Crystal; Symmetry; Method; Result
La2N10OSi6Sr; P4bm; derived from first-order quasi-harmonic phonons in HSE06 (with r²SCAN's k-mesh correction); HSE06 thermoelastic relaxation strength Δ at 300 K 2.38 parts per thousand
Mn2Cu4Ga9; P-3m1; r²SCAN; calculated E_gap 0.0 eV